DFT results

α-cristobalite SiO2(101) at a hydroxyl coverage of 4.9 nm⁻² (one OH per silanol Si), reaction Ta-O-H* + InMe3 → Ta-O-InMe2* + CH4 (next cycle's ligand exchange; following O-H* + TaCl5 → O-TaCl4* + HCl and then O-TaCl4* + H2O → O-TaCl3(OH)* + HCl and then O-TaCl3(OH)* + H2O → O-TaCl2(OH)2* + HCl and then O-TaCl2(OH)2* + H2O → O-TaCl(OH)3* + HCl and then O-TaCl(OH)3* + H2O → O-Ta(OH)4* + HCl; the grafted Ta is bonded to one O and one OH of the surface), periodic cell with a 1.63 nm² cross section
functional: transition-state theory on rev-vdW-DF2//r2SCAN+rVV10
remark: r2SCAN+rVV10 missed its lab check on barriers
log10 of the rate of crossing the barrier in s⁻¹ (from the gas at 1 Torr, per free site, 400 °C): 3.9
log10 of the rate constant of crossing the barrier in s⁻¹ (from the adsorbed state, 100 °C): 9.8
log10 of the rate constant of crossing the barrier in s⁻¹ (from the adsorbed state, 200 °C): 10.3
log10 of the rate constant of crossing the barrier in s⁻¹ (from the adsorbed state, 300 °C): 10.6
log10 of the rate constant of crossing the barrier in s⁻¹ (from the adsorbed state, 400 °C): 10.8

NH2/NH-terminated β-Si3N4(0001) (6.0 and 6.0 nm⁻², respectively), reaction Si-N-H* + TaCl5 → Si-N-TaCl4* + HCl (next cycle's ligand exchange; following N-H* + SiCl4 → N-SiCl3* + HCl and then N-SiCl3* + NH3 → N-SiCl2(NH2)* + HCl and then N-SiCl2(NH2)* + NH3 → N-SiCl(NH2)2* + HCl and then N-SiCl(NH2)2* + NH3 → N-Si(NH2)3* + HCl; the grafted Si is bonded to one NH of the surface), periodic cell with a 1.50 nm² cross section
functional: transition-state theory on r2SCAN+rVV10
remark: this method missed its lab check on barriers; a higher saddle may lie on the way; the products lie above the transition state
log10 of the rate of crossing the barrier in s⁻¹ (from the gas at 1 Torr, per free site, 400 °C): 4.3
log10 of the rate constant of crossing the barrier in s⁻¹ (from the adsorbed state, 100 °C): -1.8
log10 of the rate constant of crossing the barrier in s⁻¹ (from the adsorbed state, 200 °C): 1.2
log10 of the rate constant of crossing the barrier in s⁻¹ (from the adsorbed state, 300 °C): 3.1
log10 of the rate constant of crossing the barrier in s⁻¹ (from the adsorbed state, 400 °C): 4.5

otherwise clean InP(110) surface, reaction AsH3(g) + Cl* → AsH2* + HCl(g) (exchange with a surface group; the molecule's H atom bonds to the surface group's Cl atom, and the rest of the molecule stays on the surface) at a surface In atom, H on an adjacent P, 1.47 nm² surface cell
functional: transition-state theory on HSE06-D3(BJ)//r2SCAN+rVV10
remark: not checked against measurements; the barrier may be largely the molecule's release from another site; the products lie above the transition state; the saddle may be that of another motion
log10 of the rate of crossing the barrier in s⁻¹ (from the gas at 1 Torr, per free site, 400 °C): 0.7
log10 of the rate of crossing the barrier in s⁻¹ (from the gas at 1 Torr, per free site, 550 °C): 1.2
log10 of the rate of crossing the barrier in s⁻¹ (from the gas at 1 Torr, per free site, 700 °C): 1.5
log10 of the rate constant of crossing the barrier in s⁻¹ (from the adsorbed state, 400 °C): 3.8
log10 of the rate constant of crossing the barrier in s⁻¹ (from the adsorbed state, 550 °C): 5.5
log10 of the rate constant of crossing the barrier in s⁻¹ (from the adsorbed state, 700 °C): 6.7

H-terminated Si(110) (one H per surface Si atom), etch step H2O2(g) → H2O (near the surface, with no covalent bond to it) + O (on the site's own Si and its neighbour Si), with the surface's Si-Si (the named bond) parted (the first reaction of H2O2 near the Si-Si chain bond of (*Si)(*SiH)2Si(OH)), periodic slab with a lateral area of 1.25 nm²
functional: transition-state theory on HSE06-D3(BJ)//r2SCAN+rVV10
remark: r2SCAN+rVV10 missed its lab check on barriers; a structure isn't fully relaxed; another bond may react more easily
log10 of the rate of crossing the barrier in s⁻¹ (from the gas at 1 Torr, per free site, 25 °C): -11.7
log10 of the rate of crossing the barrier in s⁻¹ (from the gas at 1 Torr, per free site, 250 °C): -5.6
log10 of the rate of crossing the barrier in s⁻¹ (from the gas at 1 Torr, per free site, 600 °C): -2.2
log10 of the rate constant of crossing the barrier in s⁻¹ (from the adsorbed state, 25 °C): -6.5
log10 of the rate constant of crossing the barrier in s⁻¹ (from the adsorbed state, 250 °C): 1.7
log10 of the rate constant of crossing the barrier in s⁻¹ (from the adsorbed state, 600 °C): 6.1

Si(110) with H termination away from the reaction site, reaction C2H4(g) → C2H4* (addition to dangling bonds; one C atom bonds to each site) at two top atoms that face each other across a trough (bare Ge and bare Ge), 1.25 nm² slab cell
functional: transition-state theory on r2SCAN+rVV10
remark: this method missed its lab check on barriers
log10 of the rate of crossing the barrier in s⁻¹ (from the gas at 1 Torr, per free site, 400 °C): 3.1
log10 of the rate of crossing the barrier in s⁻¹ (from the gas at 1 Torr, per free site, 600 °C): 2.9
log10 of the rate of crossing the barrier in s⁻¹ (from the gas at 1 Torr, per free site, 800 °C): 2.8
log10 of the rate of crossing the barrier in s⁻¹ (from the gas at 1 Torr, per free site, 1000 °C): 2.8
log10 of the rate constant of crossing the barrier in s⁻¹ (from the adsorbed state, 400 °C): 11.6
log10 of the rate constant of crossing the barrier in s⁻¹ (from the adsorbed state, 600 °C): 11.8

H-terminated Ge(100)-(2×1) (one H per dimer atom), etch step (*Ge)2GeI2 + HI(g) → (*Ge)GeI3 + *GeH (HI breaking the Ge-Ge back bond; once the site has reacted with 1 HI), periodic slab with a lateral area of 1.28 nm²
functional: transition-state theory on HSE06-D3(BJ)//r2SCAN+rVV10
remark: r2SCAN+rVV10 missed its lab check on barriers; a lower path may exist
log10 of the rate of crossing the barrier in s⁻¹ (from the gas at 1 Torr, per free site, 25 °C): -12.9
log10 of the rate of crossing the barrier in s⁻¹ (from the gas at 1 Torr, per free site, 250 °C): -6.1
log10 of the rate of crossing the barrier in s⁻¹ (from the gas at 1 Torr, per free site, 600 °C): -2.4
log10 of the rate constant of crossing the barrier in s⁻¹ (from the adsorbed state, 25 °C): -9.0
log10 of the rate constant of crossing the barrier in s⁻¹ (from the adsorbed state, 250 °C): 0.1
log10 of the rate constant of crossing the barrier in s⁻¹ (from the adsorbed state, 600 °C): 5.0

otherwise clean InAs(001)-β2(2×4) surface, reaction PH3(g) + Cl* → PH2* + HCl(g) (exchange with a surface group; the molecule's H atom bonds to the surface group's Cl atom, and the rest of the molecule stays on the surface) at a surface In atom at the trench's edge, H on an adjacent As, 2.96 nm² surface cell
functional: transition-state theory on r2SCAN+rVV10
remark: not checked against measurements; the products lie above the transition state; the saddle may be that of another motion
log10 of the rate of crossing the barrier in s⁻¹ (from the gas at 1 Torr, per free site, 400 °C): -1.1
log10 of the rate of crossing the barrier in s⁻¹ (from the gas at 1 Torr, per free site, 550 °C): -0.3
log10 of the rate of crossing the barrier in s⁻¹ (from the gas at 1 Torr, per free site, 700 °C): 0.3
log10 of the rate constant of crossing the barrier in s⁻¹ (from the adsorbed state, 400 °C): 3.5
log10 of the rate constant of crossing the barrier in s⁻¹ (from the adsorbed state, 550 °C): 5.2
log10 of the rate constant of crossing the barrier in s⁻¹ (from the adsorbed state, 700 °C): 6.5

unterminated diamond(100) (2×1) with symmetric surface dimers, etch step XeF2(g) → F (on 1 C) + XeF (on 1 C) (XeF2 breaking its Xe-F bond), periodic slab with a lateral area of 1.01 nm²
functional: transition-state theory on RPBE//r2SCAN+rVV10
remark: not checked against measurements; its electronic state is in doubt; r2SCAN+rVV10's magnetism here may be an artefact
log10 of the rate of crossing the barrier in s⁻¹ (from the gas at 1 Torr, per free site, 25 °C): -0.7
log10 of the rate of crossing the barrier in s⁻¹ (from the gas at 1 Torr, per free site, 250 °C): 0.8
log10 of the rate of crossing the barrier in s⁻¹ (from the gas at 1 Torr, per free site, 600 °C): 1.8

hydroxylated hexagonal La2O3(0001) (10.0 OH nm⁻²), reaction O-ZrCl3* + H2O → O-ZrCl2(OH)* + HCl (co-reactant's ligand exchange; following O-H* + ZrCl4 → O-ZrCl3* + HCl; the grafted Zr is bonded to one O and two OH of the surface), 1.20 nm² slab cell
functional: transition-state theory on HSE06-D3(BJ)//r2SCAN+rVV10
remark: r2SCAN+rVV10 missed its lab check on barriers; the barrier may be largely the molecule's release from another site; the products lie above the transition state
log10 of the rate of crossing the barrier in s⁻¹ (from the gas at 1 Torr, per free site, 200 °C): 1.3
log10 of the rate of crossing the barrier in s⁻¹ (from the gas at 1 Torr, per free site, 300 °C): 1.7
log10 of the rate of crossing the barrier in s⁻¹ (from the gas at 1 Torr, per free site, 400 °C): 1.9
log10 of the rate constant of crossing the barrier in s⁻¹ (from the adsorbed state, 100 °C): -0.3
log10 of the rate constant of crossing the barrier in s⁻¹ (from the adsorbed state, 200 °C): 2.8
log10 of the rate constant of crossing the barrier in s⁻¹ (from the adsorbed state, 300 °C): 4.7

uncovered amorphous InGaZnO4 surface, etch step CHF3(g) → CHF2 (on 1 O) + F (on 1 Ga), with the surface's O-Ga parted (CHF3 breaking its C-F bond), lateral cell area of 1.16 nm²
functional: transition-state theory on rev-vdW-DF2//r2SCAN+rVV10
remark: not checked against measurements; a lower path may exist; one patch of a glass that a learned potential made
log10 of the rate of crossing the barrier in s⁻¹ (from the gas at 1 Torr, per free site, 25 °C): -20.1
log10 of the rate of crossing the barrier in s⁻¹ (from the gas at 1 Torr, per free site, 250 °C): -10.4
log10 of the rate of crossing the barrier in s⁻¹ (from the gas at 1 Torr, per free site, 600 °C): -5.0
log10 of the rate constant of crossing the barrier in s⁻¹ (from the adsorbed state, 25 °C): -17.7
log10 of the rate constant of crossing the barrier in s⁻¹ (from the adsorbed state, 250 °C): -4.6
log10 of the rate constant of crossing the barrier in s⁻¹ (from the adsorbed state, 600 °C): 2.5

hydroxylated (001) surface of anatase TiO2, bearing 4.7 terminal OH groups per square nanometre, reaction O-Ti(OtBu)3* + H2O → O-Ti(OH)(OtBu)2* + tBuOH (co-reactant's ligand exchange; following O-H* + Ti(OtBu)4 → O-Ti(OtBu)3* + tBuOH; the grafted Ti is bonded to one O and one OH of the surface), 1.28 nm² slab cell
functional: transition-state theory on r2SCAN+rVV10
remark: this method missed its lab check on barriers; the products lie above the transition state
log10 of the rate of crossing the barrier in s⁻¹ (from the gas at 1 Torr, per free site, 100 °C): 4.9
log10 of the rate of crossing the barrier in s⁻¹ (from the gas at 1 Torr, per free site, 200 °C): 4.2
log10 of the rate of crossing the barrier in s⁻¹ (from the gas at 1 Torr, per free site, 300 °C): 3.8
log10 of the rate of crossing the barrier in s⁻¹ (from the gas at 1 Torr, per free site, 400 °C): 3.5
log10 of the rate constant of crossing the barrier in s⁻¹ (from the adsorbed state, 100 °C): 7.9
log10 of the rate constant of crossing the barrier in s⁻¹ (from the adsorbed state, 200 °C): 8.9

bare GaP(110), etch step CH2F2(g) → CH2F (on 1 P) + F (on 1 Ga) (CH2F2 breaking its C-F bond), 1.25 nm² cell
functional: transition-state theory on HSE06-D3(BJ)//r2SCAN+rVV10
remark: not checked against measurements
log10 of the rate of crossing the barrier in s⁻¹ (from the gas at 1 Torr, per free site, 25 °C): -10.4
log10 of the rate of crossing the barrier in s⁻¹ (from the gas at 1 Torr, per free site, 250 °C): -5.3
log10 of the rate of crossing the barrier in s⁻¹ (from the gas at 1 Torr, per free site, 600 °C): -2.3
log10 of the rate constant of crossing the barrier in s⁻¹ (from the adsorbed state, 25 °C): -4.9
log10 of the rate constant of crossing the barrier in s⁻¹ (from the adsorbed state, 250 °C): 2.2
log10 of the rate constant of crossing the barrier in s⁻¹ (from the adsorbed state, 600 °C): 6.1

otherwise clean GaAs(111)A-(2×2), reaction PH3(g) + CH3* → PH2* + CH4(g) (exchange with a surface group; the molecule's H atom bonds to the surface group's C atom, and the rest of the molecule stays on the surface) at a surface Ga atom, H on an adjacent As, 1.66 nm² surface cell
functional: transition-state theory on r2SCAN+rVV10
remark: not checked against measurements
log10 of the rate of crossing the barrier in s⁻¹ (from the gas at 1 Torr, per free site, 400 °C): -1.7
log10 of the rate of crossing the barrier in s⁻¹ (from the gas at 1 Torr, per free site, 550 °C): -1.0
log10 of the rate of crossing the barrier in s⁻¹ (from the gas at 1 Torr, per free site, 700 °C): -0.5
log10 of the rate constant of crossing the barrier in s⁻¹ (from the adsorbed state, 400 °C): 3.9
log10 of the rate constant of crossing the barrier in s⁻¹ (from the adsorbed state, 550 °C): 5.3
log10 of the rate constant of crossing the barrier in s⁻¹ (from the adsorbed state, 700 °C): 6.3

hydroxylated rutile SnO2(110), with 4.7 terminal OH and 4.7 bridging OH per nm², reaction O-Sn(OMe)3* + H2O → O-Sn(OH)(OMe)2* + MeOH (co-reactant's ligand exchange; following O-H* + Sn(OMe)4 → O-Sn(OMe)3* + MeOH; the grafted Sn is bonded to one O and one OH of the surface), periodic cell with a 1.29 nm² cross section
functional: transition-state theory on rev-vdW-DF2//r2SCAN+rVV10
remark: r2SCAN+rVV10 missed its lab check on barriers; a barrierless path may exist; a lower path may exist; sensitive to the slab's thickness; the products lie above the transition state; the starting surface has a lower form
log10 of the rate of crossing the barrier in s⁻¹ (from the gas at 1 Torr, per free site, 300 °C): 4.8
log10 of the rate of crossing the barrier in s⁻¹ (from the gas at 1 Torr, per free site, 400 °C): 4.4
log10 of the rate constant of crossing the barrier in s⁻¹ (from the adsorbed state, 100 °C): 9.8
log10 of the rate constant of crossing the barrier in s⁻¹ (from the adsorbed state, 200 °C): 10.5
log10 of the rate constant of crossing the barrier in s⁻¹ (from the adsorbed state, 300 °C): 11.0
log10 of the rate constant of crossing the barrier in s⁻¹ (from the adsorbed state, 400 °C): 11.3

LaF3(0001) facet, ligand transfer F* + Zn(C2H5)2 → C2H5* + ZnF(C2H5), which hands C2H5 to a top La atom (originally bonded to 9 F), lateral cell area of 1.33 nm²
functional: transition-state theory on r2SCAN+rVV10
remark: this method missed its lab check on barriers; a lower path may exist; the barrier may be largely the molecule's release from another site; the products lie above the transition state
log10 of the rate of crossing the barrier in s⁻¹ (from the gas at 1 Torr, per free site, 150 °C): -11.3
log10 of the rate of crossing the barrier in s⁻¹ (from the gas at 1 Torr, per free site, 250 °C): -9.0
log10 of the rate of crossing the barrier in s⁻¹ (from the gas at 1 Torr, per free site, 350 °C): -7.5
log10 of the rate constant of crossing the barrier in s⁻¹ (from the adsorbed state, 150 °C): -7.8
log10 of the rate constant of crossing the barrier in s⁻¹ (from the adsorbed state, 250 °C): -3.9
log10 of the rate constant of crossing the barrier in s⁻¹ (from the adsorbed state, 350 °C): -1.3

β-PbF2 (111) facet, ligand transfer F* + SiCl2(CH3)2 → Cl* + SiFCl(CH3)2, which hands Cl to a top Pb atom (originally bonded to 7 F), lateral cell area of 1.35 nm²
functional: transition-state theory on ωB97M-V//r2SCAN+rVV10
remark: r2SCAN+rVV10 missed its lab check on barriers; a barrierless path may exist; a lower path may exist
log10 of the rate of crossing the barrier in s⁻¹ (from the gas at 1 Torr, per free site, 150 °C): 3.1
log10 of the rate of crossing the barrier in s⁻¹ (from the gas at 1 Torr, per free site, 250 °C): 2.6
log10 of the rate of crossing the barrier in s⁻¹ (from the gas at 1 Torr, per free site, 350 °C): 2.3
log10 of the rate constant of crossing the barrier in s⁻¹ (from the start of the path, 150 °C): 9.4
log10 of the rate constant of crossing the barrier in s⁻¹ (from the start of the path, 250 °C): 9.9
log10 of the rate constant of crossing the barrier in s⁻¹ (from the start of the path, 350 °C): 10.2

hydroxylated alpha-Al2O3 (0001) surface with 15.3 bridging OH groups per square nanometre, reaction O-Co(C5H5)* + H2O → O-Co(OH)* + CpH (co-reactant's ligand exchange; following O-H* + CoCp2 → O-Co(C5H5)* + CpH; the grafted Co is bonded to one O and two OH of the surface), 1.37 nm² slab cell
functional: transition-state theory on rev-vdW-DF2//r2SCAN+rVV10
remark: r2SCAN+rVV10 missed its lab check on barriers; a higher saddle may lie on the way; the products lie above the transition state; the reference surface isn't in its lowest form; the reference surface relaxed to a lower form; the surface rearranged as it relaxed
log10 of the rate of crossing the barrier in s⁻¹ (from the gas at 1 Torr, per free site, 100 °C): -5.0
log10 of the rate of crossing the barrier in s⁻¹ (from the gas at 1 Torr, per free site, 200 °C): -3.5
log10 of the rate of crossing the barrier in s⁻¹ (from the gas at 1 Torr, per free site, 300 °C): -2.5
log10 of the rate of crossing the barrier in s⁻¹ (from the gas at 1 Torr, per free site, 400 °C): -1.8
log10 of the rate constant of crossing the barrier in s⁻¹ (from the adsorbed state, 100 °C): -2.4
log10 of the rate constant of crossing the barrier in s⁻¹ (from the adsorbed state, 200 °C): 0.7

AlN(10-10) passivated with NH2 on Al and H on N, one on each top-layer atom, reaction N-AlMe2* + NH2 → N-AlMe(NH2)* + Me (ligand's substitution by a radical; following N-H* + AlMe3 → N-AlMe2* + CH4; the grafted Al is bonded to one N and one NH2 of the surface), 0.93 nm² slab cell
functional: transition-state theory on rev-vdW-DF2//r2SCAN+rVV10
remark: not checked against measurements
log10 of the rate of crossing the barrier in s⁻¹ (from the gas at 1 Torr, per free site, 100 °C): -5.1
log10 of the rate of crossing the barrier in s⁻¹ (from the gas at 1 Torr, per free site, 200 °C): -3.5
log10 of the rate of crossing the barrier in s⁻¹ (from the gas at 1 Torr, per free site, 300 °C): -2.4
log10 of the rate of crossing the barrier in s⁻¹ (from the gas at 1 Torr, per free site, 400 °C): -1.6
log10 of the rate constant of crossing the barrier in s⁻¹ (from the adsorbed state, 100 °C): 0.6
log10 of the rate constant of crossing the barrier in s⁻¹ (from the adsorbed state, 200 °C): 3.1

ScF3(100) at its fivefold site, ligand transfer F* + SiBr4 → Br* + SiFBr3, which hands Br to a top Sc atom (originally bonded to 5 F), lateral cell area of 1.62 nm²
functional: transition-state theory on ωB97M-V//r2SCAN+rVV10
remark: r2SCAN+rVV10 missed its lab check on barriers
log10 of the rate of crossing the barrier in s⁻¹ (from the gas at 1 Torr, per free site, 250 °C): 4.2
log10 of the rate of crossing the barrier in s⁻¹ (from the gas at 1 Torr, per free site, 350 °C): 3.6
log10 of the rate constant of crossing the barrier in s⁻¹ (from the adsorbed state, 150 °C): 9.6
log10 of the rate constant of crossing the barrier in s⁻¹ (from the adsorbed state, 250 °C): 10.0
log10 of the rate constant of crossing the barrier in s⁻¹ (from the adsorbed state, 350 °C): 10.3

amorphous-phase GaF3, ligand transfer F* + SiCl4 → Cl* + SiFCl3, which hands Cl to a top Ga atom (originally bonded to 5 F), lateral cell area of 1.39 nm²
functional: transition-state theory on rev-vdW-DF2//r2SCAN+rVV10
remark: r2SCAN+rVV10 missed its lab check on barriers; one site of one small amorphous model
log10 of the rate of crossing the barrier in s⁻¹ (from the gas at 1 Torr, per free site, 150 °C): 0.0
log10 of the rate of crossing the barrier in s⁻¹ (from the gas at 1 Torr, per free site, 250 °C): 0.1
log10 of the rate of crossing the barrier in s⁻¹ (from the gas at 1 Torr, per free site, 350 °C): 0.2
log10 of the rate constant of crossing the barrier in s⁻¹ (from the adsorbed state, 150 °C): 6.4
log10 of the rate constant of crossing the barrier in s⁻¹ (from the adsorbed state, 250 °C): 7.4
log10 of the rate constant of crossing the barrier in s⁻¹ (from the adsorbed state, 350 °C): 8.0